DFT results

Crystal; Symmetry; Case; Theory; Result
Si-III; -; at 600 kelvin; DFT (r2SCAN); "frequency below which heat is carried (50%) 90 cm-1; frequency below which heat is carried (90%) 234 cm-1"
As2Cu2O7; C2/c; at 300 kelvin; DFT (r2SCAN); frequency below which heat is carried (90%) 216 cm-1
SnV4O12; C2; at 300 K; DFT (r2SCAN); frequency below which heat is carried (50%) 48 cm-1
O12P3TaZr; R3c; at 300 kelvin; DFT (r2SCAN); "frequency below which heat is carried (50%) 74 cm-1; frequency below which heat is carried (90%) 238 cm-1"